First-principles data

compound; system; functional; remark; lg[R(nitrided Si)/R(SiO2)], T = 150 °C; lg[R(nitrided Si)/R(SiO2)], T = 250 °C; lg[R(nitrided Si)/R(SiO2)], T = 350 °C
Si(100)-(2×1), with one NH2 and one H on each dimer, and every NH2 on the same side of the row versus amorphous SiO2 with 4.1 OH per nm²; initial uptake of HfCl4 with no inhibitor, under 10 Pa of precursor; transition-state theory on ωB97M-V//r2SCAN+rVV10 (no better than guessing on published processes); "r2SCAN+rVV10 missed its lab check on sticking probabilities; first steps on ideal surfaces, not a film's selectivity; one patch of a glass that a learned potential made; the slab has a lower form; this approach missed its lab check on selectivity; uptake on nitrided Si is rough"; 0.0; 0.0; -0.5